DFT results

Ga3SbNAs3 in Amm2; r²SCAN; crystal density 5.538 g cm⁻³; mean nearest-neighbour distance 2.285 angstrom; a 3.873 angstrom; cell parameter along the b axis 7.798 angstrom; cell length c 11.31 angstrom; ⟨d_NN⟩ (Sb site, 4-fold coordination) 2.667 angstrom
BaSrHgP2 in Cmc2_1; HSE06; crystal density 5.696 g cm⁻³; mean nearest-neighbour distance 2.847 angstrom; a 4.410 angstrom; cell parameter along the b axis 17.17 angstrom; cell length c 7.508 angstrom; ⟨d_NN⟩ (Hg site, 4-fold coordination) 2.723 angstrom